Calculated properties

compound; space group; system; functional; remark; result
V3Si5Ge; C2; -; PBEsol+DMFT; -; "max. long-lived d moment (PM state) 0.228 μB; largest equal-time local magnetic moment of any d shell 1.843 μB; quasi-particle mass in units of the bare band mass 1.225"
AgCoBa2N; P4/mmm, #123; -; r²SCAN; -; density of states within about 0.4 eV of the Fermi energy 0.468 states/eV per atom
AuMgRbTe2; C2/m, #12; neutral Mg vacancy defect (Vac_{Mg}), 30-site supercell, all Δμ = 0 relative to the elemental phases; SG4; doubtful: it includes the strain energy of another functional's geometry; E_f 2.50 eV
ordered Sn0.75Si0.25O2; Immm, #71; neutral Sn vacancy defect (Vac_{Sn}) (site 1 of 2), 36-site supercell, all Δμ = 0 relative to the elemental phases; MACE-MPA-0+D3(BJ) (machine-learned potential); -; E_f 11.27 eV